DFT results

Calculations on the recoil ejection of Pd from the surface of bare Pd(100) (kick along the outward normal to the Pd atom, which has 8 Pd-Pd bonds to the surface and is outermost, 1.21 nm² cell at 0 K, one trajectory after a recoil of 5.426 eV) with r2SCAN molecular dynamics yield a local magnetic moment in the atomic spheres of the Pd at 16.84 fs of 0.14 μ_B, a local magnetic moment in the atomic spheres of the Pd at 35.42 fs of 0.16 μ_B, a local magnetic moment in the atomic spheres of the Pd at 52.36 fs of 0.22 μ_B, a local magnetic moment in the atomic spheres of the Pd at 75.34 fs of 0.23 μ_B, a local magnetic moment in the atomic spheres of the Pd at 102.78 fs of 0.21 μ_B and a local magnetic moment in the atomic spheres of the Pd at 130.54 fs of 0.19 μ_B.